Sr4Bi2S (space group I4/mmm) / r2SCAN+SOC / r2SCAN+SOC band gap: 0.49 eV
C3H7N3O4S (space group P21/c) / r2SCAN+SOC / r2SCAN+SOC band gap: 5.24 eV
TlAg3TiTe4 (space group P-43m) / r2SCAN+SOC / r2SCAN+SOC band gap: 1.13 eV
silver mercury tin sulfide (Ag2HgSnS4) (space group Pmn2_1) / r2SCAN+SOC / r2SCAN+SOC band gap: 0.37 eV; vs measured: band gap 1.32 eV (wurtzite-stannite)
KCu2IBr2 (space group P21/m) / r2SCAN+SOC / r2SCAN+SOC band gap: 2.32 eV
K2TiGeS5 (space group Cmc21) / r2SCAN+SOC / r2SCAN+SOC band gap: 1.30 eV
TeSe2 (space group C2) / r2SCAN+SOC / r2SCAN+SOC band gap: 0.68 eV
CdGa2Se2S2 (space group C2) / r2SCAN+SOC / r2SCAN+SOC band gap: 2.24 eV; vs measured: CdGa2Se2S2 (phase not stated): band gap 2.67 eV (300 K, direct, absorption)